{"formula": "cubic zinc-blende AlN with 12.5% of the cations substituted by Li and 12.5% by P", "case": "zero external stress, random alloy modelled by one Al36Li6P6N48 SQS", "xc": "HSE06 on r2SCAN+rVV10 geometries", "remark": "not checked against measurements", "highest filled level relative to the wurtzite phase's (aligned at the anions) [eV]": -0.42, "lowest empty level relative to the wurtzite phase's (aligned at the anions) [eV]": 0.10}
{"formula": "layered hexagonal AlN co-doped with 8.33 cat% Li and 8.33 cat% Ta, held flat", "case": "zero external stress, random alloy modelled by one Al40Li4Ta4N48 SQS", "xc": "HSE06 on r2SCAN+rVV10 geometries", "remark": "not checked against measurements", "highest filled level relative to the wurtzite phase's (aligned at the anions) [eV]": 0.26, "lowest empty level relative to the wurtzite phase's (aligned at the anions) [eV]": 0.42}
{"formula": "layered hexagonal AlN co-doped with 8.33 cat% Zn and 8.33 cat% Sn, held flat", "case": "zero external stress, random alloy modelled by one Al40Zn4Sn4N48 SQS", "xc": "HSE06 on r2SCAN+rVV10 geometries", "remark": "not checked against measurements", "highest filled level relative to the wurtzite phase's (aligned at the anions) [eV]": 0.70, "lowest empty level relative to the wurtzite phase's (aligned at the anions) [eV]": 0.52}